When the aqueous equilibrium [Ru(H2O)6]³⁺ + C2H2O2S²⁻ ⇌ [Ru(C2H2O2S)(H2O)4]⁺ + 2 H2O (ligand, in any protonation state: thioglycolate) is calculated with r2SCAN-D4/SMD//B3LYP-D4 with no outer waters (remark: the same calculation in ωB97M-V/SMD missed its lab check; the method's mean absolute error on like measurements is 8.8 log units), the log stability constant (log₁₀ K) at 25 °C is 53.6. We ran PBE0-D3(BJ)/SMD//B3LYP-D4 with 12 explicit outer waters on [Fe(H2O)6]³⁺(aq) + CH5N(aq) ⇌ [Fe(CH5N)(H2O)5]³⁺(aq) + H2O (ligand, in any protonation state: methylamine) (remark: the same calculation in ωB97M-V/SMD missed its lab check; the method's mean absolute error on like measurements is 2.2 log units) and found that its log stability constant (log₁₀ K) at 25 °C is 2.5.